r2SCAN meta-GGA gives tetragonal Co-Ni-Al compound CoNiAl2 (001) [P4/mmm] (a half-occupied layer of Ni termination above Al) a work function of 4.2 eV. r2SCAN meta-GGA predicts that the (101) surface plane of tetragonal chromium platinum nitride (Cr3PtN) [P-4m2] (2 Cr termination above CrPtN) has a work function of 4.1 eV. r2SCAN meta-GGA predicts that the (101) surface plane of tetragonal lithium germanide (LiGe) [I41/a] (Ge termination above 2 Li) has a work function of 4.1 eV. r2SCAN meta-GGA gives the (10-10) surface plane of hexagonal manganese nickel phosphide (MnNiP) [P-62m] (Mn termination above P) a work function of 4.2 eV. r2SCAN meta-GGA gives the (001) surface plane of orthorhombic samarium iridium antimonide (SmIrSb) [Pnma] (Sm termination above IrSb) a work function of 3.0 eV. r2SCAN+U gives the (10-11) surface of SrCoRuO6 [P312] (ending in 2 O over Co) a work function of 6.1 eV. r2SCAN meta-GGA gives the (311) surface of GaMo4Se8 [F-43m] (ending in Se over Se, Ga (out of GaMo) and 2 Mo) a work function of 5.1 eV. r2SCAN meta-GGA predicts that tetragonal Ca-Ir-Zn compound CaIrZn3 (001) [P4/nmm] (Zn termination above Ir) has a work function of 3.9 eV. r2SCAN meta-GGA gives the (101) surface plane of tetragonal calcium nickel zinc silicide (CaNiZnSi2) [I-4m2] (Ca termination above Ni) a work function of 2.1 eV. r2SCAN meta-GGA gives the (100) surface of Ti6Ir7Al16 [Fm-3m] (ending in 4 Al over Ti4Ir3) a work function of 3.8 eV. r2SCAN meta-GGA gives the (001) surface of Y2BiO2 [I4/mmm] (ending in half a plane of Bi over Y) a work function of 5.3 eV. r2SCAN meta-GGA predicts that the (10-11) surface of LaCrGe3 [P63/mmc] (ending in 2 Ge over Cr) has a work function of 4.8 eV. r2SCAN meta-GGA gives hexagonal ScRuSi (10-10) (Sc termination above Si) a work function of 3.9 eV. r2SCAN meta-GGA predicts that tetragonal Hf-Al compound Hf2Al (100) [I4/mcm] (Hf termination above Al) has a work function of 3.2 eV. r2SCAN meta-GGA predicts that rhombohedral Ca-La-Ag-Al compound Ca2LaAg2Al7 (01-12) [R-3m] (AgAl2 termination above Ca) has a work function of 3.7 eV. r2SCAN meta-GGA predicts that the (011) surface plane of orthorhombic molybdenum chromium manganese boride (Mo3Cr2MnB4) [Amm2] (B termination above Mn) has a work function of 4.8 eV.